Simulation summary

Task: estimate the r2SCAN result for the oxygen vacancy near the interface between amorphous Al2O3 and ZnO(11-20) (mixed Al/Zn coordination (2 Al, 1 Zn), 0.8 Å inside a-Al2O3 from interface 2) (remark: one site in one model; shallow levels aren't counted; includes a wider rearrangement of the stack; a lower structure may be missing).
Answer: stable charge across the gap of ZnO 2 e